MgSnSb2 (space group I-42d) (temperature: 600, bands: hse06, carriers: electrons, doping: 19) was studied in perturbation theory (r2SCAN), where its ε∞ (AMSET input) equals 11.9.

ZnGa2SiSb4 (space group I-42m) (temperature: 600, bands: hse06, carriers: electrons, doping: 19) was studied in perturbation theory (r2SCAN), where its ε∞ (AMSET input) equals 14.6.

Within perturbation theory (r2SCAN), AuAsTe (space group C2/c) (temperature: 300, bands: hse06, carriers: holes, doping: 19) is found to have an ε∞ (AMSET input) of 30.2.

Within perturbation theory (r2SCAN), rock-salt lead sulfide (temperature: 300, bands: hse06, carriers: holes, doping: 19) is found to have an ε∞ (AMSET input) of 14.4.

magnesium polonide (space group P63mc) was studied in perturbation theory (r2SCAN), where its ε∞ (AMSET input) equals 6.0.

GaGe2SbTe6 (space group R3) (temperature: 600, bands: hse06, carriers: holes, doping: 19) was studied in perturbation theory (r2SCAN), where its ε∞ (AMSET input) equals 17.5.

Within perturbation theory (r2SCAN), Ru2InGa4Al (space group Pnnm) (temperature: 600, bands: hse06, carriers: holes, doping: 19) is found to have an ε∞ (AMSET input) of 21.2.

Within perturbation theory (r2SCAN+U), Zn2Mo3O8 (space group P63mc) is found to have an ε∞ (AMSET input) of 6.2.

Within perturbation theory (r2SCAN), mercury sulfide (space group C2/c) (temperature: 900, bands: hse06, carriers: electrons, doping: 19) is found to have an ε∞ (AMSET input) of 7.7.

Within perturbation theory (r2SCAN), Sn3As3P (space group I213) (temperature: 900, bands: hse06, carriers: holes, doping: 19) is found to have an ε∞ (AMSET input) of 14.3.

silver molybdate (space group Fd-3m) (temperature: 900, bands: hse06, carriers: electrons, doping: 19) was studied in perturbation theory (r2SCAN), where its ε∞ (AMSET input) equals 4.8.

Within perturbation theory (r2SCAN), ScSbSe3 (space group R3m) (temperature: 600, bands: hse06, carriers: electrons, doping: 19) is found to have an ε∞ (AMSET input) of 12.2.